Calculations on Tl2Te5 [C2/m, No. 12] with HSE06 (remark: doubtful) yield a calculated minimum vertical band gap of 0.751 eV. Calculations on Cs2PbTe2 [Ibam, No. 72] (+2.4% biaxial strain in the (001) plane) with GW (G₀W₀@r²SCAN) yield a calculated minimum vertical band gap of 2.608 eV. Calculations on MgHfTiO5 [Cmc21, No. 36] with PBEsol yield a calculated minimum vertical band gap of 3.338 eV. With PBE0, we obtain for In3GaPAs3 [P3m1] (+0.75% biaxial strain in the (0001) plane) a calculated minimum vertical band gap of 1.137 eV.